Calculated properties

Formula & Symmetry & Case & Theory & Shortest H-W distance [Å] & Distance of H from the nearest ideal W site [Å] \\
\hline
W & Im$\bar{3}$m, no. 229 & H$_{\mathrm{i}}$ center, lowest-energy site, H coordinated by 4 W & DFT-r2SCAN & 1.84 & 1.77 \\